DFT results

| Crystal | Space group | Case | Method | Remark | Isotropic ²⁹Si hyperfine coupling a [MHz] | Axial ²⁹Si hyperfine coupling b (A∥ = a + 2b) [MHz] |
|---|---|---|---|---|---|---|
| Si | - | Pt at a substitutional site neighboring Bi at a substitutional site (Pt_{Si}–Bi_{Si}), charge 0, spin 1/2, about Cs symmetry, nucleus: Si with 3 Si at 2.34 Å and 1 Bi at 2.62 Å, 4.34 Å from the atom with the most spin, mean of 2 alike | HSE06 | the ground state is unsure; the isotropic part lacks core polarization | -8.61 | -4.36 |
| 4H-SiC | - | Be replacing Si neighboring Be replacing Si (Be_{Si}–Be_{Si}), 4H polytype, charge -1, spin 1/2, on the hexagonal site of Si and the hexagonal site of Si, about C1 symmetry, nucleus: Si with 4 C at 1.86 to 1.90 Å, 1.86 Å from the atom with the most spin | r²SCAN on HSE06 geometries | the isotropic part lacks core polarization | 23.2 | 0.81 |
| beta-Si3N4 | - | Os replacing Si (Os_{Si}), charge +1, spin 1/2, about Cs symmetry, nucleus: Si with 4 N at 1.71 to 1.75 Å, 3.06 Å from the atom with the most spin, mean of 2 alike | HSE06 | the isotropic part lacks core polarization | 4.74 | -0.47 |
| N2 O1 Si2 | Cmc21 | O-on-N antisite defect neighboring B replacing Si (O_{N}–B_{Si}), charge -1, spin 1/2, about C1 symmetry, nucleus: Si with 1 O at 1.64 Å, 3 N at 1.71 to 1.78 Å and 1 B at 2.27 Å, 2.27 Å from the atom with the most spin | HSE06 | this charge is never the stable one; the isotropic part lacks core polarization | -4.59 | -11.8 |
| zinc-blende Si0.5Ge0.5 | - | Ni replacing Si (Ni_{Si}), an ordered alloy, charge -1, spin 1/2, about Cs symmetry, nucleus: Si with 4 Ge at 2.40 to 2.42 Å, 3.74 Å from the atom with the most spin, mean of 2 alike | DD-PBE0 on HSE06 geometries | not the lowest state that a search found; not HSE06's ground state; the isotropic part lacks core polarization | -16.1 | -2.16 |
| low quartz (SiO2) | - | K in an interstitial position neighboring C replacing O (K_{i}–C_{O}), charge 0, spin 1/2, about C1 symmetry, nucleus: Si with 3 O at 1.61 to 1.62 Å and 1 C at 1.82 Å, 1.82 Å from the atom with the most spin | DD-PBE0 on HSE06 geometries | the isotropic part lacks core polarization | 48.2 | -1.20 |